Simulation summary

Compound & Space group & System & Theory & Remark & Result \\
\hline
W & Pm-3n & interstitial Fe & PBEsol on r2SCAN geometries & not checked against measurements & Fe defect formation energy (reference: elemental bulk Fe) 4.60 eV \\
GeSe$_2$ with an amorphous structure & - & one H2O molecule, at one cell's lowest site, centred 2.76 Å from the nearest atom of the undisturbed glass, closest contact H to Se 2.35 Å & PBE0-D3(BJ) on r2SCAN+rVV10 geometries & not checked against measurements; a learned potential made the glass & solution energy (relative to the free gas, negative if bound) -0.63 eV \\
MoSi$_2$ (molybdenum disilicide) & I4/mmm & point defect P$_{\mathrm{i}}$, most stable site, P taken from PH3 with release of H2 & r2SCAN+rVV10 on rescaled r2SCAN geometries & not checked against measurements & heat of solution without zero-point correction 5.57 eV; ΔE$_{sol}$ (with r2SCAN ZPE correction) 5.40 eV \\
MoN & Pnma & Ga on N's site, rich limits set by the pure elements or spontaneous vacancies, ignoring other compounds & optB86b-vdW on r2SCAN geometries & not checked against measurements; the perfect host can distort, which makes this less sure & heat of solution of bulk gallium at the Mo-rich limit 4.16 eV; heat of solution of bulk gallium at the N-rich limit 5.24 eV \\
TiC (titanium monocarbide) & Fm$\bar{3}$m & chlorine trapped by the carbon vacancy, Cl next to 6 Ti and 12 C, including the vacancy's formation, Cl taken from Cl2 gas, removed C referred to the pure element & RPBE on rescaled r2SCAN geometries & not checked against measurements & heat of solution without zero-point correction 0.91 eV; ΔE$_{sol}$ (with r2SCAN ZPE correction) 0.96 eV \\
TiAlN$_2$ & I4$_1$/amd & point defect Fe$_{\mathrm{Ti}}$, an ordered alloy & optB86b-vdW on r2SCAN geometries & not checked against measurements & defect formation energy of dissolved Fe, chemical potentials fixed by bulk Fe and bulk Ti 3.59 eV \\
extra Rh atom in phosphosilicate glass with one P to eight Si & - & charge 0, mean over cells' lowest sites & r2SCAN+rVV10 on r2SCAN geometries & not checked against measurements; the glass is a bond-switching model & formation energy in the Rh-rich limit (bulk Rh reference) 3.22 eV; dissolution energy with respect to a free Rh atom -2.57 eV \\
NbSi2 & P6222 & P trapped at a vacancy of Si, P next to 5 Nb and 7 Si, including the vacancy's formation, P taken from PH3 with release of H2, removed Si referred to the pure element & PBEsol on rescaled r2SCAN geometries & not checked against measurements & heat of solution without zero-point correction -0.20 eV; ΔE$_{sol}$ (with r2SCAN ZPE correction) -0.38 eV \\